Crystal	Case	Theory	Remark	Core-level Hf 4f7/2 binding-energy shift (relative to the substrate's own line) [eV]	Initial-state part of the Hf 4f7/2 shift (relative to the substrate's own line) [eV]	Final-state (screening) part of the Hf 4f7/2 shift (relative to the substrate's own line) [eV]
bare monoclinic HfO2(001)	surface Hf atom (bonded to 6 O; 0.8 Å below the adsorbate-free surface's top heavy atom) beside intact adsorbed SiH4, coverage 0.95 per nm²	r²SCAN ΔSCF on r²SCAN+rVV10 geometries	its lab check passed, but had no case like this; the surface is metastable, as it has a lower form; at best metastable, as a reacted form is lower; a bond of the surface opens; less sure for a transition metal in a compound	0.12	-0.04	0.16